Task: estimate the RPBE//rev-vdW-DF2 result for the reaction Ru(Cp)* → Ru* + (Cp)* on Al/Ru-terminated RuAl(110) (remark: a much lower path may exist; DFT didn't follow the whole path).
Answer: intrinsic activation energy of the surface step, from the adsorbed reactant 2.00 eV

Task: estimate the DFT (r2SCAN) result for an O atom (bonded to 1 In, 2 Ga and 1 Zn; 3.57 Å from the defect) at interstitial H (charge -1; as H on metal; nearest metals Ga at 1.6 Å, Ga at 2.7 Å, Ga at 2.9 Å, Zn at 3.2 Å and Zn at 3.4 Å) in In-Ga-Zn oxide (amorphous, 1:2:1 metal atomic ratio) (remark: such values missed their lab check; a learned potential made the glass; usually not the lowest form at this charge).
Answer: ¹⁷O quadrupolar coupling constant C_Q -1.21 MHz and EFG asymmetry parameter η 0.22